The recoil ejection of F from the surface of F-modified Cu(111) (6.1 F nm⁻² added to the bare surface) (fluorine at the very top of the slab, attached through 3 F–Cu bonds, recoiling perpendicularly outward, 0 K, 0.66 nm² cell) was studied in r2SCAN (remark: this method missed its lab check on differences between elements' cohesive energies), where its frozen-geometry removal energy E_rem of neutral F equals 4.02 eV. Within RPBE on r2SCAN geometries, the recoil ejection of HfS from the surface of reconstructed, initially unterminated m-HfO2(001) with S substituting for O (11.4 per nm²) (HfS with its bridging ligands kicked collectively along the outward normal, 2 Hf–O + 4 Hf–S + 2 S–Hf bonds to the surface, Hf depth 1.36 Å below the top atom, cell area 1.06 nm², 0 K) (remark: not checked against measurements) is found to have an E_removal (neutral HfS to infinite separation, unrelaxed) of 13.03 eV. Within HSE06 on r2SCAN geometries, the recoil ejection of H from the surface of β-Si3N4(0001) with 6.0 Si-H and 6.0 NH per nm² (kick along the outward normal to the H atom, which has 1 H-N bond to the surface and lies 0.37 Å below the highest atom, 1.50 nm² cell at 0 K) (remark: not checked against measurements) is found to have a frozen-geometry removal energy E_rem of neutral H of 4.92 eV. Within PBEsol on r2SCAN geometries, the recoil ejection of MoH from the surface of initially bare Mo(110), then modified (added H: 1.2 per nm²) (kick along the outward normal to the group MoH as a whole with ligands that it shared with its neighbours, which has 10 Mo-Mo and 2 H-Mo bonds to the surface and whose Mo lies 1.11 Å below the highest atom, 0.84 nm² cell at 0 K) (remark: the same calculation in r2SCAN missed its lab check on differences between elements' cohesive energies) is found to have an E_removal (neutral MoH to infinite separation, unrelaxed) of 9.99 eV. The recoil ejection of RuCl from the surface of Cl-modified Ru(0001) (5.3 Cl nm⁻² added to the bare surface) (kick along the outward normal to the group fragment of 1 Ru and 1 Cl as a whole with ligands that it shared with its neighbours, which has 9 Ru-Ru and 2 Cl-Ru bonds to the surface and whose Ru lies 1.96 Å below the highest atom, 0.76 nm² cell at 0 K) was studied in RPBE on r2SCAN geometries (remark: the same calculation in r2SCAN missed its lab check on differences between elements' cohesive energies), where its frozen-atom removal energy (to take neutral fragment of 1 Ru and 1 Cl far away with every atom frozen) equals 7.37 eV. The recoil ejection of SiCl from the surface of Si0.5Ge0.5(100)-(2 × 1) with singly H-capped dimer atoms and 4.9 × 10¹⁴ cm⁻² of H replaced by Cl (entire SiCl fragment knocked perpendicularly away from the surface, initially held by 3 Si–Ge bonds with its Si atom 2.03 Å lower than the highest atom, lateral cell area 1.22 nm², 0 K) was studied in PBEsol on r2SCAN geometries (remark: not checked against measurements), where its E_removal (neutral SiCl to infinite separation, unrelaxed) equals 5.72 eV. Within r2SCAN+rVV10 on r2SCAN geometries, the recoil ejection of H2O from the surface of hydroxylated α-cristobalite SiO2(101) (4.9 OH/nm², as single silanols) with 0.6 HCl/nm² added (non-covalently held H2O, kicked as one body along the outward surface normal, O depth 0.34 Å from the topmost atom, 1.63 nm² cell, 0 K) (remark: not checked against measurements) is found to have an E_removal (neutral H2O to infinite separation, unrelaxed) of 0.78 eV. Within RPBE on r2SCAN geometries, the recoil ejection of Al from the surface of (0001)-oriented fluorinated α-Al2O3 with 5.1 terminal F per nm² and 5.1 bridging F per nm² (outward normal recoil of Al (5 Al-O, 1 Al-F surface bonds, depth 3.24 Å below the top atom), cell area 1.37 nm², 0 K) (remark: not checked against measurements) is found to have a frozen-geometry removal energy E_rem of neutral Al of 14.62 eV. Within RPBE on r2SCAN geometries, the recoil ejection of SiBr from the surface of (111)-oriented Si slab terminated with one H per top atom and then given 7.8 Br-for-H substitutions per nm² (SiBr with 3 Si-Si bonds to the surface given a translational kick straight out along the normal, its Si starting 2.23 Å under the highest atom, in a 1.15 nm² cell at 0 K) (remark: the same calculation in r2SCAN missed its lab check on differences between elements' cohesive energies) is found to have an E_removal (neutral SiBr to infinite separation, unrelaxed) of 4.87 eV. The recoil ejection of H from the surface of AlN(0001) with OH on three in four of the top Al atoms and H2O on the rest (PKA: outermost H with 1 H–O bond to the surface, direction: outward normal, cell: 1.00 nm², temperature: 0 K) was studied in HSE06 on r2SCAN geometries (remark: not checked against measurements), where its frozen-geometry removal energy E_rem of neutral H equals 5.35 eV. The recoil ejection of F from the surface of bare p(2×2) buckled-dimer (100) surface of germanium modified by adding 7.8 fluorine atoms per square nanometer (PKA: outermost F with 1 F–Ge bond to the surface, direction: outward normal, cell: 1.28 nm², temperature: 0 K) was studied in RPBE on r2SCAN geometries (remark: the same calculation in r2SCAN missed its lab check on differences between elements' cohesive energies), where its frozen-geometry removal energy E_rem of neutral F equals 4.68 eV. The recoil ejection of MoO from the surface of monolayer of MoS2, then modified (S replaced by 2 O: 8.6 per nm²) (MoO with its bridging ligands kicked collectively along the outward normal, 3 Mo–S + 3 Mo–O + 1 O–Mo bonds to the surface, Mo depth 3.35 Å below the top atom, cell area 1.40 nm², 0 K) was studied in r2SCAN+rVV10 on r2SCAN geometries (remark: not checked against measurements), where its E_removal (neutral MoO to infinite separation, unrelaxed) equals 13.48 eV.